First-principles data

transition-state theory on r2SCAN+rVV10 (no better than guessing on published processes) run on bare W(110) versus amorphous HfO2 with 6.7 OH per nm², initial uptake of tetrakis(dimethylamido)hafnium after the inhibitor pyrrole (100 Pa; a layer with a one-molecule gap in each cell wherever it stays), precursor at 10 Pa (remark: this method missed its lab check on sticking probabilities; first steps on ideal surfaces, not a film's selectivity; one patch of a glass that a learned potential made; this approach missed its lab check on selectivity; uptake on HfO2 is rough; uptake on W(110) may be too low) finished: log10 of the ratio of the uptake rate on W(110) to that on HfO2 at 150 °C = 0.0